Computed values

crystal & symmetry & method & formation energy [eV per atom] \\
\hline
tetragonal Ba3GeO & #140 & r2SCAN+rVV10 & -1.55 \\
Dy2GeAt2 & R-3m & r2SCAN+rVV10 & -1.28 \\
Ti3PdC & Imma & r²SCAN & -0.70 \\
monoclinic ZrNb4 & #12 & r²SCAN & 0.06 \\
monoclinic C14H14Br4Hg2S2 & #15 & r2SCAN+rVV10 & -0.10 \\
BaSr4Ca & C2/m & r²SCAN & 0.00 \\
tetragonal MgIr3Ga2 & #123 & r²SCAN & -0.51 \\
trigonal CdMnPtO6 & #163 & r²SCAN & -1.09 \\
Ce2PuN2Se2 & C2/m & r²SCAN & -1.95 \\
Ca5MgIn4 & P4/mmm & r²SCAN & -0.48 \\
monoclinic RbNbSBr4 & #5 & r2SCAN+rVV10 & -1.32 \\
rhombohedral Ti2InC & #166 & r²SCAN & -0.77 \\
Ta3Ru4Sn & Pmmm & r²SCAN & -0.32 \\
Li3PaPu2Te6 & C2/m & r2SCAN+rVV10 & -1.24 \\
orthorhombic TiAuSi & #62 & r²SCAN & -0.48 \\
Co4As3S5 & R3 & r²SCAN & -0.44 \\